Crystal  Symmetry  Case  Method  Remark  Result  lab value
InGaS3  R32  +0.8% biaxial strain in the (0001) plane  PBEsol  -  average volume per atom 20.1 Å3/atom  -
CuI  P3m1  +1% biaxial strain in the (0001) plane  r2SCAN+D3(BJ)  -  direction-averaged hole mass m_h (harmonic mean) 0.737 m₀; strain energy E_s 1.090 meV/atom; half-trace of the in-plane stress tensor (compression negative) 0.755 GPa  unstrained CuI (F-43m): hole mass = 1.4 m_e (from emission band temperature shift, exciton-electron collision emission)
double perovskite Cs2NaYCl6  -  -  PET-OMat-S+D3(BJ) (machine-learned potential)  -  longitudinal wave velocity of the polycrystalline aggregate 3.304 km s⁻¹; polycrystalline transverse sound velocity 1.849 km s⁻¹; Debye temperature from elastic wave velocities 195.4 K  -
GeSi3O8  P-4  -  PBE  -  calculated E_g 5.32 eV  -
HgMn2O4  Fddd  -  PBE+U  -  total magnetic moment per atom 0.00 μ_B/atom  -
Cd3Zn3S5Se  Cm  +1% biaxial strain in the (001) plane  PBEsol  -  lattice parameter a 19.88 Å; b-axis lattice constant 4.009 Å; unit cell dimension c 6.844 Å; theoretical density 4.738 g/cm3; mean nearest-neighbour (NN) spacing 2.389 Å; minimum first-shell coordination distance d_min of Se 2.453 Å  -
LiNbO3-type LiTaO3  -  +0.5% uniaxial strain along [11-20]  PBEsol  -  m_e* 0.93 m₀  -
ordered Ta0.5Nb0.5N  Cm  -  PBEsol  -  average volume per atom 11.3 Å3/atom  -
CoAl3  Pm-3m  -2.4% uniaxial strain along [111]  EAM (force field)  -  minimum optical phonon frequency ω_min at the Γ point (imaginary modes negative) -31.09 cm^-1  -
TiPd2Ag  Fm-3m  -  optB88-vdW  doubtful: it includes the strain energy of another functional's geometry  formation energy from the elements -0.32 eV/atom  -
MgPbO2  P4mm  -  r2SCAN+rVV10  -  calculated E_g 1.96 eV  -
ordered GaP0.4As0.4Sb0.2  Imm2  -  PBEsol  -  m_e* 0.05 m₀  -
ordered Cd0.2Zn0.8S  I-4m2  -  LDA  -  theoretical density 4.515 g/cm3; mean nearest-neighbour (NN) spacing 2.320 Å; lattice parameter a 3.802 Å; unit cell dimension c 27.18 Å; mean S-site bond distance (CN = 4) 2.339 Å  -
LiLa2FeO6  R-3  +2.4% biaxial strain in the (0001) plane, other dimensions held  PBEsol  -  m_e* 1.21 m₀  -
Ga2Al2N3As  R3m  -  SCAN  -  N(E) within ~0.2 eV of E_F 0.149 states/eV per atom  -
ordered Ga0.75Al0.25As  R3m  +2% uniaxial strain along [1-100]  PBEsol  -  average volume per atom 23.0 Å3/atom  -